First-principles data

At the rev-vdW-DF2 level, the band of the N-C stretch of CH2 bonded to C and N (mixed with the rock of CH3 bonded to C; C-C stretch of CH3 bonded to C; the lower in wavenumber of 2 such; one mode per cell) at the reacting site before the step (O)2Hf(NEtMe)2* + H2O → (O)2Hf(NEtMe)(OH)* + HNEtMe (earlier: Hf(NEtMe)4 binds at O-H and loses NEtMe as HNEtMe, then the grafted group loses NEtMe as HNEtMe to another O-H) on amorphous SiO2 with 4.1 OH per nm² (1.5 nm² cell) (remark: not checked against measurements; one small patch, and a learned potential made the glass) shows an IIR per cell (E ⊥ surface) of 22 km/mol. According to PBEsol, the band of the C-H stretch of CH2 bonded to C and N (the 4th highest in wavenumber of 4 such; one mode per cell) at the reacting site after the step Si-H* + Hf(NEt2)4 → Si-Hf(NEt2)3* + HNEt2 on H/Si(100)-(2×1) at 1 ML coverage (one H on each dimerized Si) (simulation cell of 1.2 nm²) (remark: not checked against measurements; the product may have lower forms) has an IIR per cell (E ⊥ surface) of 2.8 km/mol. According to PBEsol, the band of the torsion of OH bonded to Si (one mode per cell) at the reacting site after the step O-Si(SiCl3)Cl2* + H2O → O-Si(SiCl3)Cl(OH)* + HCl (earlier: Si2Cl6 binds at O-H and loses Cl as HCl; SiCl3 = trichlorosilyl) on InGaZnO4 (amorphous, surface OH: 6.9 nm⁻²) (simulation cell of 1.2 nm²) (remark: not checked against measurements; one small patch, and a learned potential made the glass; another conformer than in r2SCAN+rVV10; the product may have lower forms) has an IIR per cell (E ⊥ surface) of 2.4 km/mol.